the third transition state in the aqueous cleavage of the Si-O bond of Si(OH)3-OTi(OH)3 (a cluster model of a silicate of Ti) by acid hydrolysis with H3O⁺, 3 further explicit waters, etchant at 1 mol/L, associative path; at this point: Si-O breaks by B3LYP-D4/C-PCM → Si-O distance (bond to the leaving group) 2.242 Å, magnitude of the imaginary frequency 166 cm-1
SiClI2/Mo3Si(110) (Si-terminated) by optB88-vdW//rev-vdW-DF2 (remark: the same calculation in rev-vdW-DF2 missed its lab check) → formation energy (against HCl(g), SiH4(g), HI(g) and H2(g)) -4.36 eV
[Bi(OH)(H2O)5]2+ (solvent: water), pentagonal pyramidal, singlet by ωB97M-V/SMD//B3LYP-D4 with no outer waters → intrinsic atomic orbital charge on Bi 1.82 e, mean intrinsic atomic orbital charge per water ligand 0.14 e, intrinsic atomic orbital charge on the hydroxide ligand -0.52 e, intrinsic atomic orbital charge on the most positive H 0.435 e
In + Ba system (two neutral atoms in free space), collision: head-on, energy: CM frame, electronic state: lowest found by scalar-relativistic Hartree-Fock (remark: not checked against measurements) → distance of closest approach (at 1 eV) 2.626 Å, distance of closest approach (at 3 eV) 2.365 Å, distance of closest approach (at 10 eV) 1.999 Å, distance of closest approach (at 30 eV) 1.647 Å, distance of closest approach (at 100 eV) 1.287 Å, distance of closest approach (at 300 eV) 1.011 Å
gaseous AlMe2(OPh), name: dimethyl(phenoxo)aluminium by ωB97X-D3(BJ) → Al-C distance (center to ligand) 1.944 Å, Al-O distance 1.716 Å, C-Al-C angle 126 degrees, smallest C-Al-O angle 115 degrees, largest C-Al-O angle 119 degrees
Co(tmeda) adsorbed on Co/Si-terminated CoSi2(110), tmeda: tetramethylethylenediamine by rev-vdW-DF2 → shortest bond from adsorbate Co to surface Si 2.39 Å, shortest bond from adsorbate Co to surface Co 2.66 Å, longest C-N bond length within the adsorbate 1.49 Å, C-C bond length within the adsorbate 1.53 Å, Co-N bond length within the adsorbate 2.28 Å
clean Si(001)-2x1, As top layer, reaction Ga (adatom) + As (top layer) → Ga (top layer) + As (adatom) (incorporation of an adatom), in-plane supercell area 2.36 nm² by r²SCAN+rVV10 (remark: not checked against measurements) → incorporation energy (negative if favourable) -0.17 eV
low-density non-crystalline InGaZnO4 (mass density 5.53 g/cm³), O atom (bonded to 1 In, 2 Ga and 1 Zn; 3.48 Å from the defect) at an O vacancy holding two H (charge 0; as two H on metals; the missing O was bonded to 2 In and 1 Zn; nearest metals In at 2.0 Å, Zn at 2.1 Å, In at 2.1 Å, Zn at 3.6 Å and Zn at 3.6 Å) by r2SCAN meta-GGA (remark: such values missed their lab check; a learned potential made the glass) → quadrupole coupling C_Q of ¹⁷O -1.40 MHz, field-gradient asymmetry η 0.86